## Mg5AsP7 (Cm, #8)
r²SCAN results
directional harmonic mean hole mass ⟨1/m_h*⟩⁻¹: 0.485 m0

## BiSb3S4Te2 (Cm, #8)
HSE06+D3(BJ) results
directional harmonic mean hole mass ⟨1/m_h*⟩⁻¹: 0.501 m0
highest zone-center phonon frequency of the computed cell: 268.5 cm⁻¹

## KGaO2 (potassium metagallate) (Pna2_1, #33)
r²SCAN results
remark: doubtful
directional harmonic mean hole mass ⟨1/m_h*⟩⁻¹: 3.700 m0

## MgIn2Te4 (P-42m)
PBEsol results
directional harmonic mean hole mass ⟨1/m_h*⟩⁻¹: 0.279 m0
shear modulus (VRH average): 13.44 GPa
polycrystalline Young's modulus (Hill): 34.57 GPa
stiffness matrix element C11: 40.83 GPa
stiffness matrix element C12: 26.09 GPa

## ScInAl2N4 (P-4m2, #115)
vdW-DF-cx results
directional harmonic mean hole mass ⟨1/m_h*⟩⁻¹: 1.005 m0

## BaSrCa2Sn2 (Pmn2_1, #31)
PBEsol results
remark: doubtful: the gap is so narrow that the bands may be inverted
directional harmonic mean hole mass ⟨1/m_h*⟩⁻¹: 0.349 m0

## Ga2Al3As3Sb2 (Imm2, #44)
PBEsol results
directional harmonic mean hole mass ⟨1/m_h*⟩⁻¹: 0.140 m0
shear modulus (VRH average): 35.10 GPa
polycrystalline Young's modulus (Hill): 88.69 GPa
Poisson's ratio (Voigt–Reuss–Hill average): 0.263
Vickers hardness (empirical model): 5.301 GPa

## Sr3Sc2O6 (I4/mmm, #139)
r2SCAN+rVV10 results
directional harmonic mean hole mass ⟨1/m_h*⟩⁻¹: 1.289 m0

## Rb4Pt2S2TeSe (Cm, #8)
AK13 results
remark: doubtful
directional harmonic mean hole mass ⟨1/m_h*⟩⁻¹: 1.790 m0

## BiInSb2S6 (Cm)
rVV10 results
remark: doubtful
directional harmonic mean hole mass ⟨1/m_h*⟩⁻¹: 0.638 m0

## Cd2Be2SSe3 (P3m1, #156)
r²SCAN results
directional harmonic mean hole mass ⟨1/m_h*⟩⁻¹: 0.440 m0

## KLi2P (Pmmn, #59)
HSE06 results
remark: doubtful
directional harmonic mean hole mass ⟨1/m_h*⟩⁻¹: 0.533 m0